Calculated properties

r²SCAN gives Sr3NiCu2 (P-3m1, #164) a volume of 30.4 Å³/atom.
r2SCAN+U predicts that Sm6WMo5O18 (P21) has a bulk modulus of 188 GPa.
r²SCAN gives Ir2Pt2Cu (P-3m1, #164) a density of 19.56 g/cm³, an energy above competing phases of 103 meV/atom, a cohesive energy of 5.89 eV/atom and a states at Fermi level of 0.82 per eV per atom.
r²SCAN predicts that Nd4Cu3Sb8 (P-42m) has a density of 7.60 g/cm³, an energy above competing phases of -1 meV/atom and a states at Fermi level of 0.29 per eV per atom.
r²SCAN predicts that BiW2S4Cl2F (P1, #1) has a magnetic moment of 0.00 μB/atom.
r²SCAN gives Sc7Ge4 (C2/m, #12) a magnetic moment of 0.00 μB/atom.
r²SCAN predicts that Ba6MnNb4O18 (R-3m, #166) has a volume of 13.9 Å³/atom.
r²SCAN predicts that Ni24Pt7AuGe30SiB (P1, #1) has a volume of 14.0 Å³/atom.
r²SCAN predicts that CuSn2(AsO4)3 (Cc, #9) has a formation energy of -1.37 eV/atom.
r²SCAN gives Sc3Hf2N5 (R-3m, #166) a formation energy of -2.13 eV/atom.
r2SCAN+rVV10 predicts that W3TeS5 (Cmc21, #36) has a density of 7.91 g/cm³, an energy above competing phases of 22 meV/atom and a cohesive energy of 5.53 eV/atom.
r²SCAN predicts that Ho3ScS6 (Ia-3, #206) has a shear modulus of 31 GPa and a Young's modulus of 82 GPa.
r2SCAN+rVV10 gives Sr5Pt2CuAgSb4Cl2 (P2/m) a shear modulus of 27 GPa and a Young's modulus of 69 GPa.
r²SCAN gives TiBe2C2 (P-3m1, #164) a density of 3.67 g/cm³, an energy above competing phases of 16 meV/atom, a cohesive energy of 6.05 eV/atom and a states at Fermi level of 0.08 per eV per atom.
r²SCAN predicts that a (1 3 -6)-oriented surface of TaMo5N9 (Cm, #8) has a surface energy of 2.26 J/m2.
r²SCAN gives a (1 0 -1)-oriented surface of CoGeAs (P21/c, #14) a work function of 4.80 eV.